Simulation summary

Calculations on Ca2Zn4AlGe3 (space group P-4m2) with r2SCAN meta-GGA yield a lattice parameter a of 4.176 Å and a c lattice constant of 10.83 Å.
Calculations on GaAlNAs (space group P222₁, no. 17) with r2SCAN meta-GGA yield a lattice parameter a of 5.030 Å, a cell parameter along the b axis of 5.041 Å, a c lattice constant of 5.064 Å, a calculated density of 4.801 g/cc, a mean nearest-neighbour (NN) spacing of 2.097 Å and a shortest interatomic distance d_min of 1.967 Å.